When a cobalt interstitial defect (Co_i) in diamond cubic Si (space group Fd-3m, no. 227) (charge +1, spin 1, about Td symmetry, nucleus: Si with 4 Si at 2.36 to 2.39 Å and 1 Co at 2.74 Å, 2.74 Å from the atom with the most spin, mean of 6 alike) is calculated with hybrid DFT (HSE06) (remark: the isotropic part lacks core polarization), the principal ²⁹Si hyperfine value (smallest in size) is -6.24 MHz, the principal ²⁹Si hyperfine value (middle in size) is -7.55 MHz and the principal ²⁹Si hyperfine value (largest in size) is -8.99 MHz.